| compound | space group | theory | E(VB) − E(VB−1) [eV] |
|---|---|---|---|
| Ta$_2$Mg$_3$O$_8$ | C2/c | r2SCAN meta-GGA | 0.00 |
| InBi$_3$Se$_6$ | Cmc2$_1$ | r²SCAN+rVV10 | 0.00 |
| K8Pd3H8 | C2/m | r2SCAN meta-GGA | 0.00 |
| Tl5PS4Cl2 | Amm2 | r²SCAN+rVV10 | 0.33 |
| C$_{10}$H$_{22}$MgN$_4$O$_{16}$P$_4$ | P$\bar{1}$ | r²SCAN+rVV10 | 0.00 |
| C28H38Cl2Cu2N2P2PtS2 | P-1 | r²SCAN+rVV10 | 0.06 |
| C$_{19}$H$_{18}$OS | P$\bar{1}$ | r²SCAN+rVV10 | 0.07 |
| C$_6$H$_4$N$_2$O$_7$U | C2 | r²SCAN+rVV10 | 0.01 |
| SrSc2O4 | Cmcm | r2SCAN meta-GGA | 0.00 |
| ReLaK$_2$O$_6$ | Fm$\bar{3}$m | r2SCAN meta-GGA | 0.00 |
| SmPaGe2O8 | I-4m2 | r2SCAN meta-GGA | 0.00 |
| RbZnScF6 | Imma | r2SCAN meta-GGA | 0.63 |
| Ir$_2$TiZrAs$_2$ | Pm | r2SCAN meta-GGA | 0.00 |
| BaCaZnAs2 | Cmc21 | r²SCAN+rVV10 | 0.00 |
| LiInSn2Cl6 | R3 | r²SCAN+rVV10 | 0.68 |
| In$_2$Sr$_3$F$_{12}$ | P4/mbm | r2SCAN meta-GGA | 0.00 |